Computed values

At the PET-MAD-S 1.6 (machine-learned potential) level, KRbWCl6 (F-43m, #216) (remark: doubtful: the cell and its end members may not have kept one structure) shows a mixing enthalpy with respect to Fm-3m Rb2WCl6 and Fm-3m K2WCl6 of 1.341 meV per atom.